First-principles data

Calculations on a Si dangling bond (backed by two Si and one Ge) with N in place of the Si near the interface of SiO2 on Si0.75Ge0.25(110) strained to Si (at a depth of 0.9 Å in the Si<sub>0.75</sub>Ge<sub>0.25</sub> from interface 2) with DFT-HSE06 (remark: one site in one model; not checked against measurements) yield a passivation reaction energy (negative if exothermic) exchanging atoms with N2 molecules and Si (Fermi level at mid-gap of Si0.75Ge0.25) of -1.50 eV.